First-principles data

formula  space group  case  experiment  functional  bulk modulus B [GPa]
Ti4CrCu3  P4/mmm  -  -  PET-OMat-S (machine-learned potential)  126
MgPbZn2Se2S2  Cm  -  -  PET-OMat-S+D3(BJ) (machine-learned potential)  52
AlGaZn2  Pmma  -  -  MACE-MPA-0 (machine-learned potential)  70
IrNiFe2Ag3  Cm  -  -  SevenNet-l3i5 (machine-learned potential)  141
Hg6S5Se  P31m  -  -  PET-OMat-S (machine-learned potential)  47
NiCoBa2Sb2  P-6m2  -  -  GGA-PBEsol  56
Ga5N2P2Sb  I-4m2  -  -  PET-OMat-S (machine-learned potential)  82
NiCo2Fe  P4/mmm  on the lattice of WCo2Ni  -  PET-OMat-S (machine-learned potential)  154
In2Ta2C  R-3m  -  -  GGA-PBEsol  144
PdCu2Ag  P4/mmm  -  -  HSE  127
La2CaO4  Fd-3m  -  -  CAM-B3LYP  97
Mg2Cd3Se4Te  R3m  -  -  PET-OMAD-S+D3(BJ) (machine-learned potential)  50
PtNi3Co2Ge6  Pm  -  -  MACE-MPA-0 (machine-learned potential)  137
AgS  C2/c  -  -  PET-MAD-S 1.6 (machine-learned potential)  43
Co  Pm-3n  -  Co (P63/mmc): bulk modulus 181.5 GPa  r²SCAN  215
Co7Fe2Mn5  P4/mmm  -  -  GGA-PBEsol  220